α-cristobalite SiO2(101) with 4.9 single silanols per nm², band of the rock of CH3 bonded to C (mixed with the C-C stretch of CH3 bonded to C; the 2nd highest in wavenumber of 3 such; 2 modes per cell) at the reacting site after the step O-HfCl3* + iPrOH → O-HfCl2(OiPr)* + HCl (earlier: HfCl4 binds at O-H and loses Cl as HCl), 1.6 nm² cell by r2SCAN+rVV10 (remark: not checked against measurements; the product may have lower forms) -> IR intensity per cell with the field normal to the surface 4.8 km/mol
amorphous oxide with a metal composition of In:Ga:Zn = 3:1:2, In atom (bonded to 6 O; 3.84 Å from the defect) at an O vacancy holding two H (charge +2; as one H on metal and a hydroxyl; the missing O was bonded to 1 In and 2 Zn; nearest metals Zn at 1.9 Å, Zn at 2.0 Å, In at 2.1 Å, In at 3.3 Å and Ga at 3.4 Å) by r2SCAN (remark: not checked against measurements; a learned potential made the glass; without the cell's charged background, about 0.2 eV higher per unit of positive charge; with the core hole its sign may differ) -> ΔE_B(In 1s, initial state) with respect to the pristine-film In average -0.26 eV, In 1s BE shift (initial state only, same atom, defective minus pristine) -0.02 eV
m-hafnium dioxide, tin incorporated on the hafnium sublattice next to strontium incorporated on the hafnium sublattice, charge -1, spin 1/2, about C1 symmetry, nucleus: Sr with 7 O at 2.27 to 2.52 Å, part of the defect, 4.45 Å from the atom with the most spin by r2SCAN on HSE06 geometries (remark: this charge is never the stable one) -> Voronoi spin population of the atom 0.012 electrons
wurtzite gallium(III) nitride [P63mc], arsenic incorporated on the nitrogen sublattice next to cadmium incorporated on the gallium sublattice, lowest formation energy configuration for each q by r2SCAN (remark: the pair may not be bound; not checked against measurements) -> defect relaxation volume in charge state -1 at E_F = E_VBM 25.1 Å^3, relaxation volume in charge state -1 with the Fermi level at the conduction band minimum 19.4 Å^3, gradient of formation energy against tensile biaxial strain, (001) plane, charge -1, p-type limit (E_F at VBM) -488 meV/%, formation energy change per unit tensile strain under [100] uniaxial stress, q = -1, E_F at the valence band maximum -165 meV/%